Calculations on MoO3 in I-43m with r²SCAN+U yield an E<sub>form</sub> of -1.89 eV per atom. Experimentally, MoO3 (orthorhombic MoO3 type, Pnma) has a formation enthalpy of -180.3 kcal/mol (298 K).